First-principles data

Crystal, Case, Functional, Remark, Result
a-InGaZnO4 (cooling rate 3 K/ps), "O atom (neighbours Ga at 1.81 Å (which has 4 O), In at 2.15 Å (5 O), In at 2.17 Å (7 O)), defect-free, quenched sample 6, 1 eV broadening, energy scale calibrated to ZnO's measured peak", LAK with a full core hole on r2SCAN geometries, not checked against measurements; a learned potential made the glass, O K-edge absorption cross section at the 1st of 3 peaks 0.99 Mb; cross section at the 2nd of 3 maxima in the O K-edge NEXAFS 0.65 Mb; maximum cross-section of the 3rd of 3 peaks in the O K-edge absorption spectrum 0.39 Mb
Ga-Zn-O in the amorphous phase (Ga:Zn at. ratio 2:1), "O atom (neighbours Ga at 1.81 Å (which has 4 O), Ga at 1.84 Å (4 O), Ga at 1.90 Å (5 O)), defect-free, quenched sample 1, 1 eV broadening, energy scale calibrated to ZnO's measured peak", LAK with a full core hole on r2SCAN geometries, not checked against measurements; a learned potential made the glass, O K-edge absorption cross section at the 1st of 3 peaks 1.16 Mb; cross section at the 2nd of 3 maxima in the O K-edge NEXAFS 1.08 Mb; maximum cross-section of the 3rd of 3 peaks in the O K-edge absorption spectrum 0.38 Mb
amorphous In-Ga-Zn-O (In:Ga:Zn = 3:1:1), "O atom (neighbours Ga at 1.85 Å (which has 4 O), In at 2.07 Å (6 O), In at 2.14 Å (6 O)), defect-free, quenched sample 5, 1 eV broadening, energy scale calibrated to ZnO's measured peak", LAK with a full core hole on r2SCAN geometries, not checked against measurements; a learned potential made the glass, O K-edge absorption cross section at the 1st of 2 peaks 1.37 Mb; cross section at the 2nd of 2 maxima in the O K-edge NEXAFS 0.80 Mb
amorphous In-Ga-Zn oxide (In:Ga:Zn = 3:2:1), "O atom (neighbours In at 2.07 Å (which has 5 O), In at 2.10 Å (4 O), In at 2.13 Å (5 O)), defect-free, quenched sample 2, 1 eV broadening, energy scale calibrated to ZnO's measured peak", LAK with a full core hole on r2SCAN geometries, not checked against measurements; a learned potential made the glass, O K-edge absorption cross section at the 1st of 3 peaks 1.26 Mb; cross section at the 2nd of 3 maxima in the O K-edge NEXAFS 0.74 Mb; maximum cross-section of the 3rd of 3 peaks in the O K-edge absorption spectrum 0.38 Mb
In-Ga-O in the amorphous phase (In:Ga at. ratio 1:5), "O atom (neighbours Ga at 1.89 Å (which has 4 O), Ga at 1.89 Å (4 O), Ga at 1.91 Å (5 O)), defect-free, quenched sample 1, 1 eV broadening, energy scale calibrated to ZnO's measured peak", LAK with a full core hole on r2SCAN geometries, not checked against measurements; a learned potential made the glass, O K-edge absorption cross section at the 1st of 4 peaks 1.25 Mb; cross section at the 2nd of 4 maxima in the O K-edge NEXAFS 0.96 Mb; maximum cross-section of the 3rd of 4 peaks in the O K-edge absorption spectrum 0.87 Mb; O K-edge XAS intensity at the top of peak 4 of 4 (as a cross section) 0.38 Mb
Ga-Zn-O in the amorphous phase (Ga:Zn at. ratio 5:1), "O atom (neighbours Ga at 1.81 Å (which has 4 O), Ga at 1.92 Å (5 O), Zn at 2.02 Å (4 O)), defect-free, quenched sample 5, 1 eV broadening, energy scale calibrated to ZnO's measured peak", r2SCAN with a full core hole, not checked against measurements; a learned potential made the glass, O K-edge absorption cross section at the 1st of 3 peaks 0.96 Mb; cross section at the 2nd of 3 maxima in the O K-edge NEXAFS 0.92 Mb; maximum cross-section of the 3rd of 3 peaks in the O K-edge absorption spectrum 0.42 Mb
amorphous In-Ga-Zn-O (In:Ga:Zn = 2:3:1), "O atom (neighbours Zn at 2.01 Å (which has 3 O), In at 2.12 Å (5 O), In at 2.15 Å (6 O), In at 2.30 Å (6 O); 2.71 Å from the defect) at an O vacancy (charge 0; the missing O was bonded to 2 In, 1 Ga and 1 Zn; nearest metals Zn at 1.6 Å, Ga at 1.7 Å, In at 2.4 Å, In at 2.6 Å and In at 3.5 Å), 1 eV broadening, energy scale calibrated to ZnO's measured peak", LAK with a full core hole on r2SCAN geometries, not checked against measurements; a learned potential made the glass, O K-edge absorption cross section at the 1st of 2 peaks 1.12 Mb; cross section at the 2nd of 2 maxima in the O K-edge NEXAFS 0.74 Mb
amorphous In-Ga-Zn-O (In:Ga:Zn = 2:2:1), "O atom (neighbours Ga at 1.81 Å (which has 4 O), Ga at 1.95 Å (5 O), Zn at 2.08 Å (5 O)), defect-free, quenched sample 6, 1 eV broadening, energy scale calibrated to ZnO's measured peak", r2SCAN with half a core hole, not checked against measurements; a learned potential made the glass, O K-edge absorption cross section at the 1st of 2 peaks 1.30 Mb; cross section at the 2nd of 2 maxima in the O K-edge NEXAFS 0.72 Mb
amorphous In-Ga oxide (In:Ga = 1:2), "O atom (neighbours Ga at 1.91 Å (which has 6 O), In at 2.09 Å (5 O), In at 2.23 Å (6 O)), defect-free, quenched sample 7, 1 eV broadening, energy scale calibrated to ZnO's measured peak", LAK with a full core hole on r2SCAN geometries, not checked against measurements; a learned potential made the glass, O K-edge absorption cross section at the 1st of 3 peaks 0.90 Mb; cross section at the 2nd of 3 maxima in the O K-edge NEXAFS 0.65 Mb; maximum cross-section of the 3rd of 3 peaks in the O K-edge absorption spectrum 0.47 Mb
amorphous In-Ga-Zn-O (In:Ga:Zn = 10:1:1), "O atom (neighbours Ga at 1.82 Å (which has 4 O), In at 2.08 Å (4 O), In at 2.17 Å (5 O); 2.42 Å from the defect) at an O vacancy (charge +2; the missing O was bonded to 3 In and 1 Ga; nearest metals Ga at 2.2 Å, In at 2.3 Å, In at 2.8 Å and Ga at 3.9 Å), 1 eV broadening, energy scale calibrated to ZnO's measured peak", LAK with a full core hole on r2SCAN geometries, not checked against measurements; a learned potential made the glass; includes a lasting rearrangement of the glass, O K-edge absorption cross section at the 1st of 2 peaks 0.88 Mb; cross section at the 2nd of 2 maxima in the O K-edge NEXAFS 0.95 Mb
amorphous In-Ga-Zn-O (In:Ga:Zn = 1:2:1), "O atom (neighbours Ga at 1.82 Å (which has 4 O), Ga at 1.85 Å (4 O), Zn at 1.97 Å (4 O)), defect-free, quenched sample 5, 1 eV broadening, energy scale calibrated to ZnO's measured peak", LAK with a full core hole on r2SCAN geometries, not checked against measurements; a learned potential made the glass, O K-edge absorption cross section at the 1st of 3 peaks 0.99 Mb; cross section at the 2nd of 3 maxima in the O K-edge NEXAFS 0.92 Mb; maximum cross-section of the 3rd of 3 peaks in the O K-edge absorption spectrum 0.46 Mb
amorphous In-Ga-Zn oxide (In:Ga:Zn = 5:1:6), "O atom (of a hydroxyl; neighbours In at 2.19 Å (which has 5 O), In at 2.19 Å (6 O), In at 2.25 Å (5 O); H at 0.969 Å; 0.97 Å from the defect) at interstitial H (charge +1; as a hydroxyl; nearest metals In at 2.5 Å, In at 2.6 Å, In at 2.7 Å, Ga at 2.7 Å and Zn at 3.0 Å), 1 eV broadening, energy scale calibrated to ZnO's measured peak", r2SCAN with a full core hole, not checked against measurements; a learned potential made the glass, O K-edge absorption cross section at the 1st of 3 peaks 1.73 Mb; cross section at the 2nd of 3 maxima in the O K-edge NEXAFS 0.92 Mb; maximum cross-section of the 3rd of 3 peaks in the O K-edge absorption spectrum 0.78 Mb
amorphous Ga-Zn oxide (Ga:Zn = 1:5), "O atom (neighbours Zn at 1.91 Å (which has 4 O), Zn at 1.99 Å (4 O), Zn at 2.02 Å (4 O), Zn at 2.49 Å (5 O)), defect-free, quenched sample 7, 1 eV broadening, energy scale calibrated to ZnO's measured peak", LAK with a full core hole on r2SCAN geometries, not checked against measurements; a learned potential made the glass, O K-edge absorption cross section at the 1st of 2 peaks 1.00 Mb; cross section at the 2nd of 2 maxima in the O K-edge NEXAFS 0.66 Mb
amorphous Ga2O3 (a-Ga2O3), "O atom (neighbours Ga at 1.83 Å (which has 4 O), Ga at 1.85 Å (5 O), Ga at 1.89 Å (5 O)), defect-free, quenched sample 7, 1 eV broadening, energy scale calibrated to ZnO's measured peak", LAK with a full core hole on r2SCAN geometries, not checked against measurements; a learned potential made the glass, O K-edge absorption cross section at the 1st of 3 peaks 0.96 Mb; cross section at the 2nd of 3 maxima in the O K-edge NEXAFS 0.88 Mb; maximum cross-section of the 3rd of 3 peaks in the O K-edge absorption spectrum 0.52 Mb
amorphous Ga-Zn oxide (Ga:Zn = 1:1), "O atom (neighbours Ga at 1.83 Å (which has 4 O), Ga at 1.83 Å (4 O), Zn at 1.95 Å (4 O)), defect-free, quenched sample 5, 1 eV broadening, energy scale calibrated to ZnO's measured peak", LAK with a full core hole on r2SCAN geometries, not checked against measurements; a learned potential made the glass, O K-edge absorption cross section at the 1st of 2 peaks 1.41 Mb; cross section at the 2nd of 2 maxima in the O K-edge NEXAFS 0.39 Mb
Ga-Zn-O in the amorphous phase (Ga:Zn at. ratio 1:2), "O atom (neighbours Zn at 1.93 Å (which has 4 O), Zn at 1.94 Å (4 O), Zn at 1.96 Å (4 O), Zn at 2.05 Å (5 O); 2.56 Å from the defect) at an O vacancy (charge 0; the missing O was bonded to 1 Ga and 3 Zn; nearest metals Ga at 1.4 Å, Zn at 1.6 Å, Zn at 2.2 Å, Zn at 2.3 Å and Zn at 3.2 Å), 1 eV broadening, energy scale calibrated to ZnO's measured peak", LAK with a full core hole on r2SCAN geometries, not checked against measurements; a learned potential made the glass, O K-edge absorption cross section at the 1st of 2 peaks 1.04 Mb; cross section at the 2nd of 2 maxima in the O K-edge NEXAFS 0.48 Mb